Q: What does DFT-r2SCAN give for Ge-site Ag impurity at the 90-degree Shockley partial dislocation in cubic germanium (space group Fd-3m, No. 227) (Burgers vector 1/6⟨112⟩, line along ⟨110⟩, glide plane (111), core structure: glide set, with the double-period reconstruction, one defect per 16.1 Å of line) (remark: this method missed its lab check in Si)?
A: The Eb to the dislocation (q = -1, Eb > 0 attractive) is 1.30 eV.